Compound  Symmetry  Case  Theory  Phonon frequency at 50% of cumulative κ_lat (grain size 100 nm) [cm^-1]  Phonon frequency at 90% of cumulative κ_lat (grain size 100 nm) [cm^-1]
HgMgO2  No. 15  T/K = 600  DFT (r2SCAN)  82  230
orthorhombic perovskite samarium orthoferrite  -  T/K = 600  r²SCAN+U  71  314
Ce4N2Se3  No. 15  T/K = 300  DFT (r2SCAN)  51  134
Mn3O2F4  No. 136  T/K = 600  r²SCAN+U  92  218
Ga2TeSe4  No. 87  T/K = 600  r²SCAN+rVV10  47  131
BaNi2As2O8  No. 148  T/K = 600  r²SCAN+U  71  241
NiGeSe3  No. 12  T/K = 300  r²SCAN+rVV10  68  126
In2Li2SiS6  No. 9  T/K = 600  DFT (r2SCAN)  34  86
GaCaF5  No. 15  T/K = 300  DFT (r2SCAN)  92  308
ScSnF7  P21/c  at 300 K  DFT (r2SCAN)  62  261
AgCuPS4  I-4  at 300 K  DFT (r2SCAN)  35  93
Sr2TmRuO6  P21/c  at 600 K  DFT (r2SCAN)  68  217
BeCd3S4  No. 215  T/K = 300  DFT (r2SCAN)  53  94
K2Co(CO3)2·4H2O  P21/c  at 300 K  r²SCAN+U+rVV10  47  160
Bi2MgBa2  No. 36  T/K = 600  r²SCAN+rVV10  32  69
PtNiO3  No. 148  T/K = 600  r²SCAN+U  90  185
Sr3V2H2O5  Immm  at 600 K  DFT (r2SCAN)  101  493
RbErO2  R-3m  at 300 K  DFT (r2SCAN)  94  172
orthorhombic lithium vanadyl phosphate  -  T/K = 600  r²SCAN+U  96  843
VCu3Te2Se2  No. 35  T/K = 300  DFT (r2SCAN)  45  94
ZnK2SiSe4  No. 70  T/K = 300  r²SCAN+rVV10  45  153
Ti2CaSrGe2O10  No. 4  T/K = 300  DFT (r2SCAN)  82  379
Pt3Cs2S4  No. 69  T/K = 600  r²SCAN+rVV10  71  150
Mo2TeSe3  P-6m2  at 600 K  r²SCAN+rVV10  78  131